DFT results

formula  symmetry  theory  absorption cross section per particle volume (C_abs/V) for a small sphere immersed in water, 400 to 700 nm [μm²/μm³]  absorption cross section per particle volume (C_abs/V) for a small sphere immersed in water, 700 to 1350 nm [μm²/μm³]
Sr2Mg4AgAu3  P-4m2  r²SCAN  26  3.3
La2CoGaSn  P4/mmm  r²SCAN  14  5.1